First-principles data

We ran DFT-PBEsol on TiMoAlC (titanium molybdenum aluminum carbide) in P63mc (remark: without LO-TO splitting) and found that its highest Γ-point phonon frequency is 692 cm^-1.
When a (001) slab of Au3In2Bi2 intermetallic in C2/m (d_slab = 17.2 Å) is calculated with DFT-PBEsol, the E_surf is 0.24 J/m^2.
We ran DFT-PBEsol on a (11-20) slab of Ba2MgAu intermetallic in R3m (d_slab = 19.0 Å) and found that its D(E) averaged from about 0.2 eV below to about 0.2 eV above EF is 0.918 states/eV per atom.
When a (111) slab of Cu3Sn intermetallic in Pm-3m (d_slab = 11.0 Å) is calculated with r2SCAN+SOC (remark: doubtful: it includes the strain energy of another functional's geometry), the E_surf is 0.80 J/m^2.
We ran DFT-HSE06 on a (110) slab of Fe4NiAl5 intermetallic in P4/mmm (d_slab = 6.1 Å) (remark: doubtful) and found that its E_vac − EF is 4.61 eV.
When a neutral O interstitial in MgHf4In5 intermetallic in P4/mmm (periodic cell with 40 atoms) is calculated with DFT-r2SCAN, the maximum host-atom displacement is 0.226 Å.
When a neutral Ti vacancy in Ti2IrAl3 in P63/mmc (36-atom cell, from the pure elements) is calculated with DFT-PBEsol, the energy of formation is 2.81 eV.
We ran DFT-PBEsol on Os incorporated on the Ru sublattice in RuSn2 intermetallic in I4/mcm (x_Os = 25%) and found that its D(E) averaged from about 0.4 eV below to about 0.4 eV above EF is 0.656 states/eV per atom.
We ran PET-MAD-S 1.6 (machine-learned potential) on PbSnPo2 in R-3m and found that its G_Hill is 11.42 GPa, its Young's modulus E in the Hill approximation is 31.22 GPa, its stiffness matrix element C11 is 55.93 GPa, its stiffness matrix element C12 is 22.72 GPa, its stiffness matrix element C13 is 37.71 GPa and its stiffness matrix element C33 is 42.32 GPa.
We ran DFT-HSE06 on a (001) slab of La3FeC3 (lanthanum iron carbide) in Cmcm (d_slab = 8.2 Å) and found that its magnetic moment is 0.27 μB per atom.
We ran DFT-r2SCAN on Ni incorporated on the Zn sublattice in Sr3ZnN (strontium zinc nitride) in R-3m (on 1 of 7 sublattice sites) and found that its substitution energy is 1.29 eV.
We ran DFT-r2SCAN on NiRhF6 (nickel rhodium fluoride) in P312 and found that its a-axis length is 4.788 Å and its c lattice constant is 4.548 Å.
When a neutral Sn interstitial in SnZnO2 (tin zinc oxide) in P-1 (32-atom supercell, referenced to the pure elements) is calculated with DFT-r2SCAN, the energy of formation is 1.86 eV.
When a (100) slab of MnIr2Co intermetallic in I-4m2 (d_slab = 3.6 Å) is calculated with DFT-r2SCAN (remark: doubtful: it includes the strain energy of another functional's geometry), the E_surf is 2.18 J/m^2.
We ran vdW-DF3-opt1 on a 2D form of CuBi intermetallic and found that its D(E) averaged from about 0.4 eV below to about 0.4 eV above EF is 0.342 states/eV per atom.
When a (100) slab of TaW5 intermetallic in C2/m (d_slab = 14.3 Å) is calculated with EAM (force field), the E_surf is 2.94 J/m^2.
When HfMoGe in Pnma is calculated with DFT-PBEsol, the D(E) averaged from about 0.4 eV below to about 0.4 eV above EF is 0.461 states/eV per atom.
We ran optB88-vdW on Sc2SnN (scandium tin nitride) in R-3m (remark: doubtful: it includes the strain energy of another functional's geometry) and found that its E_f is -1.40 eV atom⁻¹.
We ran PET-OMat-S (machine-learned potential) on a neutral Zr monovacancy (13-fold site) in Zr4Co7Ge3Si3 in R3m (34-atom supercell, referenced to the pure elements) and found that its energy of formation is 3.56 eV.
We ran DFT-HSE06 on a (100) slab of TiPtAuCu intermetallic in I-4m2 (d_slab = 9.7 Å) and found that its calculated VBM–CBM gap is 0.00 eV.
We ran r2SCAN+SOC on a (001) slab of Y2C (yttrium carbide) in Fd-3m (d_slab = 5.1 Å) and found that its D(E) averaged from about 0.2 eV below to about 0.2 eV above EF is 0.637 states/eV per atom.
When a neutral Sr monovacancy in a sheet of SrGe2As2 (periodic cell with 35 atoms) is calculated with DFT-r2SCAN (remark: doubtful), the E_vac − EF is 4.95 eV.
When Cr incorporated on the Ta sublattice in Ta2O5 (tantalum oxide) in Pmmn (x_Cr = 6.25%) is calculated with DFT-r2SCAN, the total spin magnetic moment of the cell is 1 μB.
When Co incorporated on the Ti sublattice in TiO2-II (on 1 of 8 sublattice sites) is calculated with DFT-HSE06, the substitution energy is 8.05 eV.
When ordered Ga7.5Al4.5Se6S5P in Cm (distant dopant pair) is calculated with PET-OMat-S+D3(BJ) (machine-learned potential), the E(pair) − E(isolated defects) is -0.084 eV.
When Ca2Zn4AlSn3 in C222 is calculated with DFT-r2SCAN, the average bond length from Sn to its 8 closest atoms is 2.941 Å.
When Se incorporated on the B sublattice (6-fold site) in Ru2B3 (ruthenium boride) in P63/mmc (on 1 of 24 sublattice sites) is calculated with DFT-PBEsol, the substitution energy is 4.07 eV.
When S incorporated on the P sublattice (site 2 of 2) in In8N3P2As3 in Pm (on 1 of 4 sublattice sites) is calculated with DFT-r2SCAN, the substitution energy is -1.14 eV.
We ran PBEsol+DMFT on the (001) surface of BiMnO3 in Pnma (10.8 Å film) and found that its largest persistent d-electron local moment in the paramagnet is 3.895 μB and its maximum instantaneous local moment of a d shell is 3.982 μB.
We ran DFT-r2SCAN on a (100)-cut slab of Zr2Ni2Sb (zirconium nickel antimonide) (ca. 10 Å thick, in the ordered crystal's own setting) and found that its E_vac − EF is 3.53 eV.
When neutral antisite Co on the Ni sublattice in Co5Ni2Al7 intermetallic in C2/m (28-atom supercell, referenced to the pure elements) is calculated with DFT-PBEsol, the energy of formation is 0.03 eV.
We ran DFT-HSE06 on a (001) slab of NaGaAs (sodium gallium arsenide) in C2/m (d_slab = 21.3 Å) and found that its E_surf is 0.22 J/m^2.